- orthorhombic titanium disilicide (space group Cmcm), Os_i defect: r2SCAN (remark: not checked against measurements) heat of solution of Os from bulk osmium 1.48 eV
- ZrC (space group Fm-3m), Ge on C's site, rich limits set by the pure elements or spontaneous vacancies, ignoring other compounds: PBEsol on r2SCAN geometries (remark: not checked against measurements) dissolution energy of Ge from bulk Ge (Zr-rich) 1.53 eV, dissolution energy of Ge from bulk Ge (C-rich) 2.50 eV
- AuAl2 (space group Fm-3m), Cd on Al's site: optB86b-vdW on r2SCAN geometries (remark: not checked against measurements) defect formation energy of dissolved Cd, chemical potentials fixed by bulk Cd and bulk Al 0.73 eV
- IrSi (space group Pnma), Zr on Si's site: optB86b-vdW on r2SCAN geometries (remark: not checked against measurements) defect formation energy of dissolved Zr, chemical potentials fixed by bulk Zr and bulk Si 0.69 eV
- Ti2AlN (space group P63/mmc), Be on N's site: r2SCAN (remark: not checked against measurements) dissolution energy of Be with bulk Be and N2 as reference states 5.79 eV
- Mo3Si (space group Pm-3n), Hf on Si's site, rich limits set by the pure elements or spontaneous vacancies, ignoring other compounds: RPBE on r2SCAN geometries (remark: not checked against measurements) dissolution energy of Hf from bulk Hf (Mo-rich) 0.91 eV, dissolution energy of Hf from bulk Hf (Si-rich) 2.13 eV
- interstitially incorporated Ag in amorphous Ru50Zr50, initially placed in the largest voids and relaxed, averaged over sites: RPBE on r2SCAN geometries (remark: not checked against measurements; a learned potential made the glass) incorporation energy with respect to bulk Ag 0.49 eV, transition-state solution energy for the easiest hop, relative to bulk silver 1.52 eV
- cubic nickel disilicide (space group Fm-3m), O bound to the Si vacancy, 1 Si and 2 Ni around the O atom, energy to form the vacancy counted, O2 gas as the O source, removed Si placed in a pure Si reservoir: r2SCAN (remark: not checked against measurements) solution energy without ZPE correction -1.00 eV, ZPE-corrected solution energy -0.97 eV
- an extra Rh atom in amorphous Y2Si2O7, charge 0, mean over cells' lowest sites: DD-PBE0 on r2SCAN geometries (remark: not checked against measurements; a learned potential made the glass) E_sol (ref. free Rh atom) -1.43 eV
- TiAl<sub>3</sub> (space group I4/mmm, tetragonal), substitutional Bi on the Al site, lowest of the nonequivalent sites, elemental-reference or zero-vacancy-energy bounds for the rich limits, equilibrium with other compounds disregarded: optB86b-vdW on r2SCAN geometries (remark: not checked against measurements) dissolution energy of Bi from bulk Bi (Ti-rich) 0.69 eV, dissolution energy of Bi from bulk Bi (Al-rich) 1.22 eV
- cubic rhodium aluminide (space group Pm-3m), Os_Al defect: r2SCAN (remark: not checked against measurements) defect formation energy of dissolved Os, chemical potentials fixed by bulk Os and bulk Al 4.59 eV
- cubic zirconium(III) nitride (space group Fm-3m), Mg_Zr defect: RPBE on r2SCAN geometries (remark: not checked against measurements) defect formation energy of dissolved Mg, chemical potentials fixed by bulk Mg and bulk Zr 1.24 eV
- hexagonal tungsten monocarbide (space group P-6m2), Cd_W defect, chemical potentials bounded by the elemental phases or spontaneous vacancy formation, competing compounds not considered: RPBE on r2SCAN geometries (remark: not checked against measurements) dissolution energy of Cd from bulk Cd (W-rich) 6.08 eV, dissolution energy of Cd from bulk Cd (C-rich) 5.68 eV
- tetragonal Ru2Al3 (space group I4/mmm), Nb_Al defect, most favorable crystallographically distinct site: PBEsol on r2SCAN geometries (remark: not checked against measurements) defect formation energy of dissolved Nb, chemical potentials fixed by bulk Nb and bulk Al 0.14 eV
- hexagonal zirconium boride (space group P6/mmm), Ir_i defect: PBEsol on r2SCAN geometries (remark: not checked against measurements; may not be converged with the cell's size; it pushes an atom of B off its site) heat of solution of Ir from bulk iridium 7.99 eV
- cubic Mo3Al (space group Pm-3n), K_Mo defect: optB86b-vdW on r2SCAN geometries (remark: not checked against measurements) defect formation energy of dissolved K, chemical potentials fixed by bulk K and bulk Mo 6.63 eV
- interstitially incorporated Ga in amorphous Ta2O5, charge state +3, EF at midgap, averaged over the lowest-energy site of each cell: r2SCAN+rVV10 on r2SCAN geometries (remark: not checked against measurements; a learned potential made the glass) incorporation energy with respect to bulk Ga -2.57 eV, E_sol (ref. free Ga atom) -5.60 eV
- TaC (space group Fm-3m), Y on Ta's site, rich limits set by the pure elements or spontaneous vacancies, ignoring other compounds: RPBE on r2SCAN geometries (remark: not checked against measurements) dissolution energy of Y from bulk Y (Ta-rich) -0.27 eV, dissolution energy of Y from bulk Y (C-rich) -0.69 eV
- interstitially incorporated Nb in amorphous Ta75Si25, initially placed in the largest voids and relaxed, averaged over sites: r2SCAN (remark: not checked against measurements; a learned potential made the glass) incorporation energy with respect to bulk Nb 1.31 eV
- an extra Ba atom in porous organosilicate glass (SiCOH) with two methyl groups to three Si, charge +1, Fermi level at mid-gap, mean over cells' lowest sites: r2SCAN+rVV10 on r2SCAN geometries (remark: not checked against measurements; the glass is a bond-switching model) incorporation energy with respect to bulk Ba -0.94 eV, E_sol (ref. free Ba atom) -3.14 eV
- IrAl (space group Pm-3m), Y on Ir's site: optB86b-vdW on r2SCAN geometries (remark: not checked against measurements; may not be converged with the cell's size) defect formation energy of dissolved Y, chemical potentials fixed by bulk Y and bulk Ir 3.22 eV
- interstitially incorporated Ir in amorphous La2Si2O7, charge state +3, EF at midgap, averaged over the lowest-energy site of each cell: r2SCAN (remark: not checked against measurements; a learned potential made the glass) incorporation energy with respect to bulk Ir 4.67 eV, E_sol (ref. free Ir atom) -2.43 eV
- interstitially incorporated K in amorphous Y2Si2O7, charge state +1, EF at midgap, averaged over the lowest-energy site of each cell: r2SCAN+rVV10 on r2SCAN geometries (remark: not checked against measurements; a learned potential made the glass; the glass settled further in some cells) incorporation energy with respect to bulk K -2.30 eV, E_sol (ref. free K atom) -3.22 eV
- IrO2 (space group P42/mnm), interstitial In: RPBE on r2SCAN geometries (remark: not checked against measurements) heat of solution of In from bulk indium 4.54 eV
- cubic scandium trialuminide (space group Pm-3m), Br bound to the Sc vacancy, Br neighboring 12 Al, incl. Sc vacancy formation, μ_Br from HBr with H2 as product, μ_Sc from pure Sc: r2SCAN+rVV10 on rescaled r2SCAN geometries (remark: not checked against measurements) solution energy without ZPE correction 4.70 eV, impurity solution energy after r2SCAN zero-point correction 4.70 eV
- tetragonal niobium trialuminide (space group I4/mmm), N_i defect, energetically preferred site, N with 5 Al and 1 Nb neighbors, referenced to N2 gas: RPBE on rescaled r2SCAN geometries (remark: not checked against measurements) solution energy without ZPE correction 1.11 eV, impurity solution energy after r2SCAN zero-point correction 1.13 eV
- hexagonal Ta2AlC (space group P6_3/mmc), In_Ta defect: r2SCAN (remark: not checked against measurements) defect formation energy of dissolved In, chemical potentials fixed by bulk In and bulk Ta 3.50 eV
- cubic RuTi (space group Pm-3m), Be_Ru defect: PBEsol on r2SCAN geometries (remark: not checked against measurements) defect formation energy of dissolved Be, chemical potentials fixed by bulk Be and bulk Ru 1.44 eV
- interstitially incorporated K in amorphous Ni50Ta50, initially placed in the largest voids and relaxed, averaged over sites: RPBE on r2SCAN geometries (remark: not checked against measurements; a learned potential made the glass) incorporation energy with respect to bulk K 6.03 eV, transition-state solution energy for the easiest hop, relative to bulk potassium 7.32 eV
- cubic ScAl (space group Pm-3m), Mg_Al defect: RPBE on r2SCAN geometries (remark: not checked against measurements) defect formation energy of dissolved Mg, chemical potentials fixed by bulk Mg and bulk Al 0.51 eV
- orthorhombic molybdenum hemicarbide (space group Pbcn), Ta_i defect: optB86b-vdW on r2SCAN geometries (remark: not checked against measurements; it pushes an atom of Mo off its site) heat of solution of Ta from bulk tantalum 4.86 eV
- tetragonal TiTaN2 (space group I4_1/amd), Fe_N defect, chemically ordered alloy: r2SCAN (remark: not checked against measurements) dissolution energy of Fe with bulk Fe and N2 as reference states 5.63 eV